First-principles data

Crystal, Space group, Case, Theory, Remark, Result
ZrN, Fm3̄m, "Al replacing Zr at the metal-centered coherent twin boundary (cations on the twin plane), (111),", r2SCAN, not checked against measurements, "segregation energy at the site closest to the fault plane (negative = bound) 1.572 eV; ΔE_seg (most favorable site near the fault, negative = segregation favored) -0.135 eV; Δγ per 1% of sites (dilute random solution estimate) 18.5 mJ/m²"
zinc-blende GaP, F4̄3m, "Ta_Ga center, charge +2, atom: Ga with 4 P at 2.35 to 2.43 Å, 3.9 Å from the defect", r²SCAN ΔSCF, "such values missed their lab check, which had only other elements; one k-point can split like atoms by about 0.3 eV", Ga 2p core-level binding energy shift from the defect-free crystal 0.62 eV; initial-state contribution to the Ga 2p core-level shift relative to the perfect crystal 0.66 eV; final-state term of the Ga 2p CLS (referenced to the defect-free bulk) -0.04 eV
the reactant complex of the gas-phase ligand exchange Ti(CH3)Cl3 + Al(C2H5)3 → Ti(C2H5)Cl3 + Al(C2H5)2(CH3), -, singlet, r²SCAN-D4//ωB97X-D3(BJ), not checked against measurements, H − H(separated reactants) at 298 K -27.2 kJ/mol
wurtzite AlN, P63mc, "B on Al's site next to interstitial N, charge +1, spin 1, about Cs symmetry, nucleus: B with 4 N at 1.61 to 1.63 Å, part of the defect, 1.62 Å from the atom with the most spin", HSE06, the ground state is unsure, ¹¹B quadrupolar coupling constant CQ 1.22 MHz; electric field gradient asymmetry parameter 0.32; N↑ − N↓ in the atom's Voronoi cell 0.052 electrons; s contribution to the site's PAW-sphere spin magnetisation 0.006 electrons; p contribution to the site's PAW-sphere spin magnetisation 0.035 electrons
monoclinic HfO₂, P2₁/c, "V_O–W_Hf center, on the O site with 3 Hf neighbours at a mean 2.08 Å, net spin 2 μB at charge +2 and 1 μB at charge +1, in a metastable form at charge +2 and +1", r2SCAN, such values missed their lab check, "Franck–Condon relaxation energy in charge state +2 after a vertical transition from charge state +1 0.93 eV; Huang–Rhys factor for lattice relaxation after the charge-state change +1 → +2, evaluated in charge state +2 34; effective phonon frequency ħΩ for charge state +2 in the +2/+1 configuration coordinate diagram 21 meV; Franck–Condon relaxation energy in charge state +1 after a vertical transition from charge state +2 0.88 eV; Huang–Rhys factor for lattice relaxation after the charge-state change +2 → +1, evaluated in charge state +1 32; effective phonon frequency ħΩ for charge state +1 in the +2/+1 configuration coordinate diagram 21 meV"
bare Ru(0001), -, "C atom (in C3H9Si; bonded to 3 H and Si) of the adsorbed product of the step SiMe3(NMe2) → SiMe3* + NMe2*, coverage 0.99 per nm²", RPBE ΔSCF on r²SCAN+rVV10 geometries, not checked against measurements; the product may have lower forms, "core-level C 1s binding-energy shift (relative to C bonded to 3 H and Si in gaseous SiMe3(NMe2), after adding the adsorbate-free surface's work function) -1.04 eV"
"hydrogenated amorphous silicon, with 10% H (modelled as H12Si108)", -, "one Xe atom, at one cell's lowest site, centred 2.82 Å from the nearest atom of the undisturbed glass, closest contact Xe to Si 3.05 Å", r²SCAN+rVV10, not checked against measurements; a learned potential made the glass, "solution energy (relative to the free gas, negative if bound) 1.45 eV; zero-point energy correction to the solution energy 0.02 eV"
hydroxylated monoclinic ZrO₂(001) slab with 7.5 bridging OH per square nanometre, -, "etch step *Zr + *OH + HCl(g) + H2O(g) → *Zr-Cl + H2O(g) + H2O(g) (HCl turning OH into H2O, with H2O as the proton's relay), 1.07 nm² cell", rev-vdW-DF2//r²SCAN+rVV10, not checked against measurements, ΔE (separated reactants → separated products) 0.17 eV; ΔEr for the most favorable site identified (isolated reactants → isolated products) 0.01 eV; reaction energy from separated reactants to adsorbed products -1.58 eV
cubic SrTiO₃, Pm3̄m, vanadium incorporated on the titanium sublattice, r2SCAN, -, QTAIM charge of the V atom with the defect in the +1 charge state 2.37 e; QTAIM charge of the V atom with the defect in the 0 charge state 2.20 e; QTAIM charge of the V atom with the defect in the -1 charge state 2.00 e; QTAIM charge of the V atom with the defect in the -2 charge state 1.85 e
Cu, Fm3̄m, "Ni_Cu-B_i pair, 108-site supercell, 1.84 Å apart, sharing 4 host neighbours, B beside 5 Cu", r2SCAN, -, nearest B–Cu separation 1.95 Å
CoSi, P2₁3, "freestanding 1.75-nm-thick (100)-oriented thin film, 32 atomic layers, both faces Co/Si-terminated and cut 0.87 Å above the next Co/Si layer, with 5.2 O atoms/nm² adsorbed in an ordered layer on the top face, 300 K, current along the less conductive in-plane <100> axis", r2SCAN, "not checked against measurements; magnetic here, unlike the bulk, perhaps spuriously", G_ball/W (ΔEF = -0.2 eV) 4.01 G₀/nm; G_ball/W (ΔEF = -0.1 eV) 2.79 G₀/nm; G_ball/W (ΔEF = +0.1 eV) 2.97 G₀/nm; G_ball/W (ΔEF = +0.2 eV) 3.50 G₀/nm
amorphous In-Zn oxide (In:Zn = 1:2), -, "O atom (bonded to 1 In and 3 Zn; 2.68 Å from the defect) at interstitial H (charge +1; as a hydroxyl; nearest metals Zn at 2.2 Å, Zn at 2.5 Å, In at 2.6 Å, In at 2.6 Å and In at 2.8 Å)", r2SCAN, "not checked against measurements; a learned potential made the glass; without the cell's charged background, about 0.2 eV higher per unit of positive charge; with the core hole its sign may differ", initial-state O 1s core-level binding energy shift relative to the O average in the defect-free film -0.06 eV; initial-state chemical shift of the O 1s XPS binding energy from the same atom's defect-free value 0.11 eV
a-InGaZnO (In:Ga:Zn = 1:4:1), -, "Ga atom (neighbours O at 1.88, 1.90 and 1.98 Å; H at 2.16 Å; nearest metal Ga at 2.64 Å; 1.57 Å from the defect) at an O vacancy with one H 2.2 Å away (charge 0; as H on metal; the missing O was bonded to 3 Ga; the metals nearest to the vacant site are Ga at 1.6 Å, Ga at 1.7 Å, Ga at 2.4 Å, Ga at 3.7 Å and Ga at 3.7 Å)", HSE06 on r²SCAN geometries, not checked against measurements; a learned potential made the glass; this method's Ga and In couplings were 30 to 70% too small in two measured radicals; the isotropic part lacks core polarization; this form is never the stable one in HSE06, isotropic average Tr(A)/3 of the ⁶⁹Ga hyperfine tensor 1658 MHz; smallest-magnitude principal component of the ⁶⁹Ga HFC tensor 1608 MHz; ⁶⁹Ga HFC tensor principal value of intermediate magnitude 1614 MHz; principal ⁶⁹Ga hyperfine coupling constant of largest magnitude 1753 MHz
gaseous TiCl3(NCO), -, name: trichloro(isocyanato)titanium, ωB97M-V//ωB97X-D3(BJ), "not checked against measurements; unsure, as CCSD(T) disagrees", anion vertical electron detachment energy (VEDE) 3.65 eV
Mg3CdTe4, P-43m, "Ir on Mg's site, an ordered alloy", r²SCAN+rVV10, this charge state isn't settled, "dNN(Ir–Te) at q = +1 2.62 Å; Ir off-site displacement, q = +1 0.02 Å"
aqueous-phase Si–O bond cleavage of Si(NH₂)(OH)₂–OSiH₃ (silicon oxynitride cluster) by HF alongside H₃PO₄, -, "3 further explicit waters, etchant at 1 mol/L, its parts already together, an alternative to the lowest path found, associative path", ωB97M-V/C-PCM//B3LYP-D4, this method missed its lab check, Gibbs free energy barrier at 25 °C (largest rise from the reactants or any preceding minimum) 73.2 kJ/mol
"fourth transition structure for aqueous hydrolysis of Si-N in SiF₃-NHCH₃, as a cluster model of SiCN", -, "3 further explicit waters, in pure water, associative path; at this point: Si-N breaks", ωB97M-V/SMD//B3LYP-D4, -, Wiberg bond order between the central Si and the leaving N 0.09; IAO net charge q(Si) of the central atom 2.08 e; IAO-derived partial atomic charge on the N being displaced -0.68 e
Al₃Ti, I4/mmm, "unsupported nanowire of diameter 0.94 nm with its axis along [110], made, D022 structure, 24 atoms per repeat, as Al18Ti6", PBEsol on rescaled r²SCAN geometries, -, "largest atomic moment, m_max 1.04 μ_B; minimum local magnetic moment (negative if antiparallel to the largest) 0.00 μ_B; signed sum of atomic magnetic moments in the 24-atom cell 3.07 μ_B"
RuF4 adsorbed on Al/Ru-terminated RuAl(110), -, -, optB88-vdW//rev-vdW-DF2, "the same calculation in rev-vdW-DF2 missed its lab check; some starts fell apart, so it may be short-lived", "adsorption energy, with more negative values meaning stronger binding -5.46 eV; E_form (ref. Ru(s), HF(g), H₂(g)) -1.75 eV"
bare NiAl(110), -, "ordered monolayer of the amine C4H11N (R-NH2 → RNH2*, R = butyl), 3.46 molecules per nm², 2 per cell", rev-vdW-DF2, this kind of calculation missed its lab check, "z_max(molecules) − z_max(uncoated surface), excluding H atoms 4.8 Å"
interstitial H near the interface of amorphous La2O3 on amorphous SiO2, -, "1.6 Å into the amorphous La2O3 from interface 1, bonded to 1 La + 1 O at charge +1, bonded to 3 La at charge -1", HSE06, one site in one model; shallow levels aren't counted; its depth differs with its charge, lowest-formation-energy charge state with the Fermi level at the valence band edge of amorphous La₂O₃ 1 e; stable defect charge for the Fermi level at the bottom of the conduction band of amorphous La₂O₃ -1 e
O interstitial in 1:1:2 (In:Ga:Zn) amorphous In-Ga-Zn oxide, -, "at a site where it rests at charge 0 as a peroxide ion, with O bonded to In at 2.17 Å, Zn at 2.25 Å, In at 2.31 Å, and O bonded to Zn at 1.95 Å, In at 2.12 Å", HSE06 (relaxed in HSE06), "a learned potential made the glass; not checked against measurements, and a related check on crystals missed; one site in one model", U_eff -0.30 eV
O/Ir(111) with 1.3 O atoms nm⁻² adsorbed on the originally clean surface, -, "removal of one surface atom as Ir(g), 0.76 nm² cell", r²SCAN+rVV10, not checked against measurements; an upper bound, "removal energy of the most easily removed site found, with surface species providing any ligands 9.12 eV"
a-InGaZnO (In:Ga:Zn = 4:2:3), -, "O atom (bonded to 2 In and 2 Zn; 2.87 Å from the defect) at an O vacancy with one H 3.5 Å away (charge -1; as H on metal; the missing O was bonded to 3 In and 1 Zn; the metals nearest to the vacant site are In at 1.9 Å, In at 2.2 Å, In at 2.2 Å, In at 2.4 Å and Zn at 2.9 Å)", r2SCAN, "not checked against measurements; a learned potential made the glass; it may ionize in a larger cell; metals trap two of the electrons, and in HSE06 such forms are almost never as stable as charge +1; without the cell's charged background, about 0.2 eV higher per unit of positive charge; with the core hole its sign may differ", initial-state O 1s core-level binding energy shift relative to the O average in the defect-free film -0.42 eV; initial-state chemical shift of the O 1s XPS binding energy from the same atom's defect-free value -0.15 eV